GGA-PBEsol predicts that SrCaZrMnO6 (Pmmm, no. 47) has a formation energy of -2.8 eV/atom.